Computed values

NbAs (niobium arsenide) (I4$_1$md), unsupported (112) film with a thickness of 0.68 nm, made, 6-atomic-layer slab with inequivalent surfaces, ordered F overlayer adsorbed on the Nb-terminated top at a coverage of 3.2 atoms nm⁻², current in the [1-10] direction at 300 K by DFT-r2SCAN (remark: not checked against measurements; magnetic here, unlike the bulk, perhaps spuriously; functionals differ widely on its moments; very sensitive to the Fermi level; for the clean film: gapped, so only thermal carriers conduct and the value is very unsure) -> ratio to the clean film's ballistic conductance (along the same crystal direction) 3.34
TaAs (tantalum arsenide) (I4$_1$md), unsupported (001) film with a thickness of 1.17 nm, made, asymmetric slab of 8 atomic layers, ordered F adlayer (8.4 atoms/nm²) on the Ta-terminated top surface, 300 K, transport along the higher-conductivity in-plane <100> direction by PBEsol on rescaled r2SCAN geometries (remark: not checked against measurements; for the clean film: a lower magnetic state may have been missed) -> ratio to the clean film's ballistic conductance (along the same crystal direction) 0.903